First-principles data

With SCAN, we obtain for W2SeTe3 in No. 6 (remark: doubtful: it includes the strain energy of another functional's geometry) an E_form of -0.14 eV atom⁻¹.